Simulation summary

Q: What does MS-PBEl give for a neutral magnesium self-interstitial (Mg_i) in Cd5MgTe6 [P2] (24-atom cell, μi = μi(pure element)) (remark: doubtful: it includes the strain energy of another functional's geometry)?
A: The formation energy is 1.70 eV.